crystal & symmetry & system & method & remark & result \\
\hline
Na$_{4}$C$_{4}$PN$_{3}$ & Fmm2, orthorhombic & - & HSE & - & average volume per atom 18 Å³ per atom \\
Ni$_{4}$Ti$_{3}$ & R$\bar{3}$, rhombohedral & beryllium-on-nickel substitution (14-fold site), 1 in 16 & GGA-PBEsol & - & N(E) within ~0.4 eV of E$_{F}$ 0.879 states/eV per atom \\
NiPt$_{2}$Ti$_{3}$Si$_{3}$ & P3m1, trigonal & neutral platinum vacancy (site 2 of 2), 36-atom cell & HSE & - & average displacement of first-nearest-neighbor atoms away from the defect site -0.142 Å; maximum displacement of a host atom from its unrelaxed position 0.313 Å \\
rock-salt yttrium monoselenide & - & tellurium-on-selenium substitution, 1 in 27 & AM05 & - & N(E) within ~0.4 eV of E$_{F}$ 0.478 states/eV per atom \\
δ′-NbN & P63/mmc & Ga substituting for Nb, 1 in 24 & HSE & doubtful: it includes the strain energy of another functional's geometry & substitution energy 4.4 eV \\
HfGeN$_{2}$O(010) slab & Cc, monoclinic & 6.2 Å film & r²SCAN & doubtful: the cells may differ in a second way, such as a distortion that only some of them made, so their differences needn't come from the stated change & CBM depth below vacuum 3.5 eV \\
lanthanum vanadate & P2$_{1}$/c, monoclinic & arsenic-on-oxygen substitution (site 1 of 4), 1 in 16 & HSE & - & lattice constant a 6.819 Å; lattice parameter b 7.166 Å; cell length c 9.351 Å; d$_{avg}$ (doped site to nearest atom) 2.357 Å; ΔV/V (per-atom volumes) 13.67 % \\
MoCs$_{3}$O$_{3}$F$_{3}$ & R3, rhombohedral & chlorine-on-oxygen substitution, 1 in 9 & HSE & - & computed widest gap in the density of states around E$_{F}$ 2.777 eV; computed energy of the lowest unoccupied state relative to the highest occupied state 2.693 eV; total spin moment m$_{s}$ of the cell 1 μB \\
Ag$_{5}$ScO$_{9}$ & P1, triclinic & close pair & BEEF-vdW & doubtful: it includes the strain energy of another functional's geometry & energy change ΔE on forming the pair from isolated defects -0.200 eV \\
NiBaGe$_{2}$ & R$\bar{3}$m, rhombohedral & - & GGA-PBEsol & - & N(E) within ~0.2 eV of E$_{F}$ 0.439 states/eV per atom; average electron speed at the Fermi level 5.178 10⁵ m/s \\
YScCr2O8 & I-4m2 & (100) surface, 3.5 Å film & GGA-PBEsol & - & work function φ 4.6 eV \\
SrSnS2 & P21/m & (010) surface, 10.4 Å film & EV93 & - & CBM depth below vacuum 2.7 eV \\
ordered Sn$_{0.5}$Ge$_{0.5}$S$_{0.75}$Se$_{1.25}$ & P3m1, trigonal & aluminum-on-tin substitution (next to 6 Se), 1 in 6 & rMS-RPBEl & doubtful: it includes the strain energy of another functional's geometry & substitution energy -0.9 eV \\
Ag$_{3}$GeS$_{4}$(110) slab & Pmn2$_{1}$, orthorhombic & 10.2 Å film & r²SCAN & - & CBM depth below vacuum 5.9 eV \\
NbRb$_{2}$Br$_{2}$I$_{4}$ & C2/m, monoclinic & selenium-on-iodine substitution (3-fold site), 1 in 16 & GGA-PBEsol & - & N(E) within ~0.4 eV of E$_{F}$ 0.634 states/eV per atom \\
ordered InAs$_{0.5}$Sb$_{0.5}$(110) slab & Pmc2$_{1}$, orthorhombic & 15.4 Å film & r²SCAN & - & IP 4.9 eV \\
BiPd$_{3}$(100) slab & Pmma, orthorhombic & 21.1 Å film & GGA-PBEsol & - & work function φ 4.6 eV \\
ordered SrPt$_{2}$Ga$_{0.5}$Al$_{1.5}$ & C222, orthorhombic & potassium-on-strontium substitution, 1 in 6 & HSE & doubtful: it includes the strain energy of another functional's geometry & substitution energy 1.9 eV \\
Pd$_{9}$ZrLa$_{2}$ & P4/mmm, tetragonal & neutral native palladium interstitial, 24-atom cell, from the pure elements & r²SCAN & - & energy of formation 1.9 eV \\
Sn$_{4}$AuPd$_{6}$Cu(10$\bar{1}$0) slab & P$\bar{3}$m1, trigonal & 11.7 Å film & HSE & - & work function φ 4.6 eV \\
NbW$_{2}$TiO$_{8}$(010) slab & Imm2, orthorhombic & 3.4 Å film & PBEsol+DMFT & - & computed bandgap 0.0 eV \\
Z phase (CrTaN) & - & - & GGA-PBEsol & - & lowest ω$_{opt}$(Γ) (< 0 if imaginary) 107.4 cm^-1 \\
plutonium oxyfluoride & P4/nmm, tetragonal & - & r²SCAN & doubtful & N(E) within ~0.2 eV of E$_{F}$ 1.431 states/eV per atom; spin polarization around the Fermi energy 100 % \\
V2Pd2C & R-3m & neutral Pd vacancy, 35-atom cell & GGA-PBEsol & - & N(E) within ~0.4 eV of E$_{F}$ 0.891 states/eV per atom \\